{"formula": "Ta(HCl)(NH2)Cl adsorbate on an ε-TaN(10-11) slab with N termination", "xc": "rev-vdW-DF2", "remark": "some starts fell apart, so it may be short-lived", "smallest bond length between Ta of the adsorbate and N of the surface [Å]": 1.97, "shortest tantalum-tantalum bond from adsorbate to surface [Å]": 2.81, "smallest bond length between N of the adsorbate and Ta of the surface [Å]": 2.15, "longest Ta-Cl bond length in the adsorbate [Å]": 2.87, "r(Cl–H) within the adsorbate [Å]": 1.31, "r(Ta–N) within the adsorbate [Å]": 2.18}